{"compound": "Cu7Si", "space_group": "Fm-3m, #225", "system": "uniaxial strain ∥ [110]: +1%", "method": "r²SCAN", "electronic DOS in a window of about ±0.2 eV centered on the Fermi energy [states/eV per atom]": 0.255, "ΔE vs. the undeformed cell [meV atom⁻¹]": 0.604, "uniaxial normal stress (compression negative) [GPa]": 1.626}
{"compound": "MoAlB4", "space_group": "P6/mmm, #191", "system": "-2.4% strain along [1-100], no Poisson relaxation", "method": "GGA-PBEsol", "calculated VBM–CBM gap [eV]": 0.0}
{"compound": "Lu3Al", "space_group": "Pm-3m, #221", "method": "r²SCAN", "elastic stiffness constant C44 [GPa]": 49.52, "Voigt-Reuss-Hill Poisson ratio ν_VRH": 0.203, "longitudinal sound velocity v_l (polycrystalline) [km s⁻¹]": 3.541, "transverse acoustic velocity v_T in polycrystalline form [km s⁻¹]": 2.160, "Debye temperature (elastic) [K]": 243.6}
{"compound": "Zn4InGaO7", "space_group": "P63/mmc, #194", "method": "r2SCAN+D3(BJ)-ATM", "one-third of the trace of the high-frequency dielectric tensor": 4.152, "direction-averaged n(0)": 2.038}
{"compound": "LaAgMgCd4", "space_group": "P4/mmm, #123", "method": "WC", "remark": "without LO-TO splitting", "highest optical phonon frequency at Γ [cm^-1]": 205}
{"compound": "Li2NaZnF6", "space_group": "I4/m", "method": "r²SCAN", "calculated VBM–CBM gap [eV]": 0.0}
{"compound": "MgZrIrAl", "space_group": "F-43m, #216", "method": "RPA@r2SCAN", "ΔH_f [eV per atom]": -0.7}
{"compound": "PbSi3Ge4", "space_group": "Pm, #6", "method": "r²SCAN", "remark": "without LO-TO splitting", "highest optical phonon frequency at Γ [cm^-1]": 454}
{"compound": "MgCu4In", "space_group": "F-43m", "method": "rMS-RPBEl", "cell volume per atom [A^3/atom]": 14}
{"compound": "ZrGe2O6", "space_group": "P-31m, #162", "system": "+4.5% shear, axes [11-20] and [0001]", "method": "r²SCAN", "low-frequency dielectric constant": 22}
{"compound": "M'-yttrium tantalate", "system": "biaxially strained by -1.5% in the (010) plane, cell otherwise fixed", "method": "r²SCAN", "low-frequency dielectric constant": 15}
{"compound": "Nb2VSi2", "space_group": "P4/mbm, #127", "method": "r²SCAN", "electrical resistivity at 300 K [μΩ cm]": 48}
{"compound": "BaSbO2Cl", "space_group": "Cmcm", "method": "GGA-PBEsol", "low-frequency dielectric constant": 12}
{"compound": "Pt3Au2", "space_group": "P-3m1", "system": "+1% biaxial strain in the (11-20) plane", "method": "r²SCAN", "remark": "without LO-TO splitting", "highest optical phonon frequency at Γ [cm^-1]": 148}
{"compound": "BaPd2Sn2", "space_group": "C2/m, #12", "method": "MACE-MPA-0 (machine-learned potential)", "minimum optical phonon frequency ω_min at the Γ point (imaginary modes negative) [cm^-1]": 57.90}
{"compound": "Ti2S", "space_group": "P63/mmc, #194", "system": "with the lattice vectors of Zr2S", "method": "GGA-PBEsol", "electronic DOS in a window of about ±0.2 eV centered on the Fermi energy [states/eV per atom]": 0.964, "direction-averaged ω_p [eV]": 2.244, "ω_p (basal plane) [eV]": 2.098, "c-axis Drude plasma frequency [eV]": 2.512, "ρ × λ (directional average) [10⁻¹⁶ Ω m²]": 23.73, "ρλ figure of merit for basal-plane transport [10⁻¹⁶ Ω m²]": 26.21}
{"compound": "ScGaWO6", "space_group": "P-31c, #163", "method": "r²SCAN", "minimum optical phonon frequency ω_min at the Γ point (imaginary modes negative) [cm^-1]": 60.97}
{"compound": "LiK2BiBr6", "space_group": "R3, #146", "method": "HISS", "Debye temperature (elastic) [K]": 106.6}
{"compound": "rock-salt tantalum carbide", "system": "-1.5% (110) biaxial strain", "method": "HSE", "electronic DOS in a window of about ±0.2 eV centered on the Fermi energy [states/eV per atom]": 0.252, "Fermi velocity averaged over the Fermi surface [10⁵ m/s]": 11.74, "ΔE vs. the undeformed cell [meV atom⁻¹]": 11.23, "mean in-plane normal stress in the tension-positive convention [GPa]": -11.56}
{"compound": "Hf2ZrSeTe5", "space_group": "P3m1", "system": "at 2 GPa", "method": "HISS+SOC", "calculated VBM–CBM gap [eV]": 0.0}
{"compound": "Sr3Ca2ZnN3Cl3", "space_group": "Cm, #8", "method": "vdW-DF-cx", "m_e* [m_e]": 0.33}
{"compound": "MgCd2Zn2Se5", "space_group": "Imm2, #44", "method": "MACE-MPA-0+D3(BJ) (machine-learned potential)", "ΔH_f [eV per atom]": -0.7}
{"compound": "Pb5Ge4Si3", "space_group": "P3m1, #156", "system": "with the lattice vectors of Sn5Ge4Si3", "method": "OFR2", "electronic DOS in a window of about ±0.4 eV centered on the Fermi energy [states/eV per atom]": 0.251}
{"compound": "Sn2TiSe4Te2", "space_group": "C2/m, #12", "system": "pressurized to 3 GPa", "method": "rVV10", "cell volume per atom [A^3/atom]": 26}
{"compound": "BeCdGeS3O", "space_group": "P1", "system": "+1% biaxial strain in the (010) plane", "method": "DD-RSH-CAM", "calculated VBM–CBM gap [eV]": 3.5}
{"compound": "Cu2InAlSe3S", "space_group": "P1, #1", "method": "GGA-PBEsol", "m_e* [m_e]": 0.07}
{"compound": "Ca3SeC3", "space_group": "P-6m2, #187", "system": "-2.25% strain along [0001], no Poisson relaxation", "method": "SevenNet-l3i5 (machine-learned potential)", "ΔE vs. the undeformed cell [meV atom⁻¹]": 3.447, "uniaxial normal stress (compression negative) [GPa]": -2.575}
{"compound": "MnV3Se8", "space_group": "P-3m1, #164", "method": "vdW-DF-cx", "remark": "doubtful: it includes the strain energy of another functional's geometry", "ΔH_f [eV per atom]": -0.6}
{"compound": "InGaAl2P2Sb2", "space_group": "P2", "method": "HSE", "remark": "without LO-TO splitting", "highest optical phonon frequency at Γ [cm^-1]": 382}
{"compound": "TaAgPd", "space_group": "Ama2, #40", "method": "GGA-PBEsol", "cell volume per atom [A^3/atom]": 16}
{"compound": "diniobium carbide (Nb2C)", "space_group": "P-3m1, #164", "method": "r²SCAN", "cell volume per atom [A^3/atom]": 14}
{"compound": "Lu2Al2GaN5", "space_group": "R-3m, #166", "method": "PET-OMAD-S (machine-learned potential)", "cell volume per atom [A^3/atom]": 10}